Computed values

Crystal & Symmetry & System & Method & Remark & Result & observed \\
\hline
HfAuAl & P$\bar{6}$m2 & - & r2SCAN meta-GGA & - & lattice constant a 4.424 Å; lattice constant c 3.165 Å & - \\
Sc$_2$Zn$_3$Al & P6$_3$/mmc & (10$\bar{1}$0) surface plane, 4.5 Å film & HSE06 hybrid DFT & - & theoretical band gap 0.00 eV & - \\
HfW$_2$O$_8$ & P$\bar{3}$m1 & 2D slab, 2 layers & rVV10 & - & electron affinity 5.34 eV & - \\
ZrTi3Co4Ge4 & Pm & - & r2SCAN meta-GGA & - & density 7.499 g/cm³; mean distance to the nearest neighbour 2.443 Å; lattice constant a 6.304 Å; lattice constant b 3.817 Å; lattice constant c 7.003 Å; β of the conventional cell 90.12 ° & - \\
Fe$_3$Pt$_5$Co$_2$ & P2/m & - & DFT (PBEsol) & - & energy of formation -0.16 eV per atom & - \\
Fr$_2$NbSeBr$_5$ & I4mm & (100) surface plane, 3.8 Å film & HSE06 hybrid DFT & - & ionization potential 6.59 eV & - \\
Sc$_2$S$_3$ & P$\bar{3}$m1 & 2D slab, 1 layer & evGW0@r2SCAN & - & theoretical band gap 4.27 eV & bulk Sc2S3 (Fddd): band gap = 2.8 eV \\
Ti$_2$Nb$_2$In & - & (010)-oriented film, about 11 Å thick (on the ordered crystal's own axes) & HISS & - & work function 4.11 eV & - \\
Mo$_2$RuTe$_4$ & P1 & neutral Te$_{\mathrm{Mo}}$ (site 3 of 4), 28-atom cell & HSE06 hybrid DFT & - & theoretical gap between filled and empty levels 0.000 eV & - \\
W$_2$CoPt & I4/mmm & neutral W$_{\mathrm{Pt}}$, 36-atom cell, from the pure elements & HSE06 hybrid DFT & doubtful: it includes the strain energy of another functional's geometry & defect formation energy 2.26 eV & - \\
CoNiCu & P4/nmm & - & SCAN+rVV10 & - & theoretical band gap 0.00 eV & - \\
GeBi$_2$Te$_4$ & R$\bar{3}$m & Hg$_{\mathrm{Bi}}$, 25% Hg & r2SCAN-L & - & theoretical widest gap near the Fermi level 0.500 eV; theoretical gap between filled and empty levels 0.000 eV & undoped GeBi2Te4 (R-3m): optical gap = 0.23 eV (298 K) \\
V$_2$MnBr$_6$ & C2/m & 2D slab, 1 layer & HSE06 hybrid DFT & not the ground state & ionization potential 6.40 eV & - \\
CaYAgS$_3$ & P2$_1$/m & (001) surface plane, 8.8 Å film & DFT (PBEsol) & - & ionization potential 5.14 eV & - \\
SrPtAl$_2$ & R$\bar{3}$m & - & DFT (PBEsol) & - & elastic constant C13 19.00 GPa; elastic constant C33 89.08 GPa; elastic constant C44 21.10 GPa; Poisson's ratio (Hill average) 0.264; longitudinal speed of sound in a polycrystal 4.299 km/s; transverse speed of sound in a polycrystal 2.436 km/s & - \\
ordered Mg$_{0.75}$Zn$_{0.25}$O & R3m & Ag$_{\mathrm{Mg}}$ (site 2 of 6), 16.7% Ag & r2SCAN meta-GGA & doubtful: the result may have an error that comes from the set-up or the analysis & mean distance from the doped site to its 6 nearest neighbours 2.433 Å & - \\
TaSiP & P4/nmm & (100) surface plane, 6.8 Å film & DFT (PBEsol) & - & work function 4.73 eV & - \\
CsZnInP$_2$ & C2/m & (010) surface plane, 6.2 Å film & BEEF-vdW & doubtful: the gap is so narrow that the bands may be crossed or inverted & theoretical smallest direct gap 0.164 eV & - \\
NaAg$_2$Cl$_3$ & I4/mmm & (100) surface plane, 7.8 Å film & HSE06 hybrid DFT & - & ionization potential 6.40 eV & - \\
La$_8$SnSb$_3$Te$_4$ & R$\bar{3}$m & neutral Vac$_{\mathrm{La}}$ (next to 3 Sb and 3 Te), 32-atom cell & r2SCAN+D3(BJ)-ATM & - & density of states within about 0.4 eV of the Fermi level 0.282 states/eV per atom & - \\
Ti2W3N5 & P-6m2 & O substituting for N (site 2 of 3), 1 in 20 & r2SCAN meta-GGA & - & density of states within about 0.4 eV of the Fermi level 0.324 states/eV per atom & - \\
YCo$_2$Ga$_2$ & I4/mmm & - & DFT (PBEsol) & - & density of states within about 0.4 eV of the Fermi level 0.734 states/eV per atom & - \\
VTlF$_2$ & R$\bar{3}$m & (11$\bar{2}$0) surface plane, 4.9 Å film & r2SCAN+D3(BJ)-ATM & - & density of states within about 0.2 eV of the Fermi level 0.340 states/eV per atom; spin polarisation near the Fermi level 53.56 %; largest spin moment on one atom 2.392 μB & - \\
PdAu$_4$In$_2$ & Cmmm & - & HISS & - & density of states within about 0.4 eV of the Fermi level 0.293 states/eV per atom & - \\